Q: What does r²SCAN-L give for FeCo2Al4 (I4/mmm)?
A: The D(E) averaged from about 0.2 eV below to about 0.2 eV above E_F is 0.335 states/eV per atom and the largest local magnetic moment (spin contribution) is 0.691 μ_B.

Task: estimate the r²SCAN+SOC result for BaSr2Ag4 (Immm).
Answer: D(E) averaged from about 0.2 eV below to about 0.2 eV above E_F 0.474 states/eV per atom

Q: What does r²SCAN give for Ti2RuRh5 (I4/mmm)?
A: The D(E) averaged from about 0.2 eV below to about 0.2 eV above E_F is 0.979 states/eV per atom.

Task: estimate the r²SCAN result for full-Heusler FeCo2Ga ((001)-plane biaxial strain: +1.6%).
Answer: D(E) averaged from about 0.2 eV below to about 0.2 eV above E_F 0.426 states/eV per atom, mean Fermi velocity ⟨v_F⟩ 4.651 10⁵ m/s, spin polarization P close to the Fermi level -13.88 %, largest local magnetic moment (spin contribution) 2.927 μ_B, E(ε) − E(0) 4.622 meV per atom and half-trace of the in-plane stress tensor (compression negative) 3.936 GPa

Task: estimate the r²SCAN result for FePdNi (I4mm).
Answer: D(E) averaged from about 0.2 eV below to about 0.2 eV above E_F 0.693 states/eV per atom, mean Fermi velocity ⟨v_F⟩ 4.332 10⁵ m/s, spin polarization P close to the Fermi level -57.47 %, G_H 65.72 GPa, E_Hill 176.6 GPa and largest local magnetic moment (spin contribution) 3.187 μ_B

Task: estimate the GGA-PBEsol result for ordered Sn0.2Ge0.4Si0.4 (Imm2) (+4.5% strain along the [100] axis, no transverse cell relaxation).
Answer: D(E) averaged from about 0.2 eV below to about 0.2 eV above E_F 0.060 states/eV per atom, E(ε) − E(0) 17.84 meV per atom and uniaxial stress σ (positive in tension) 5.178 GPa

Task: estimate the GGA-PBEsol result for RuNi5 (Amm2) ((010)-plane biaxial strain: +3.6%).
Answer: D(E) averaged from about 0.2 eV below to about 0.2 eV above E_F 1.745 states/eV per atom, spin polarization P close to the Fermi level -52.10 %, largest local magnetic moment (spin contribution) 0.782 μ_B, E(ε) − E(0) 33.21 meV per atom and half-trace of the in-plane stress tensor (compression negative) 13.22 GPa

Q: What does optB88-vdW give for La4AsPTe2 (Pmm2) ((001)-plane biaxial strain: -3%)?
A: The D(E) averaged from about 0.2 eV below to about 0.2 eV above E_F is 0.293 states/eV per atom.

Q: What does r²SCAN give for TiTe3Se (Ama2)?
A: The D(E) averaged from about 0.2 eV below to about 0.2 eV above E_F is 0.240 states/eV per atom, the G_H is 23.64 GPa, the E_Hill is 56.75 GPa, the isotropic Poisson ratio (VRH) is 0.200, the longitudinal sound velocity v_l (polycrystalline) is 3.253 km s⁻¹ and the transverse wave speed c_T in a polycrystalline solid is 1.991 km s⁻¹.

Task: estimate the GGA-PBEsol result for ordered Ti0.25Zr0.75Pt (Pmmm).
Answer: D(E) averaged from about 0.2 eV below to about 0.2 eV above E_F 1.003 states/eV per atom

Task: estimate the r²SCAN+rVV10 result for Ti4Ru5Al (P4/mmm) (+2.4% uniaxial strain along [100]).
Answer: D(E) averaged from about 0.2 eV below to about 0.2 eV above E_F 0.234 states/eV per atom

Task: estimate the rMS-RPBEl result for W4Ir3RhCo2 (C2) (remark: doubtful).
Answer: D(E) averaged from about 0.2 eV below to about 0.2 eV above E_F 0.792 states/eV per atom